Simulation summary

Crystal, Space group, Case, Functional, Ionization potential [eV]
(010)-oriented Sr₅N₂S₂ surface, C2/m, 4.9 Å film, HISS, 3.8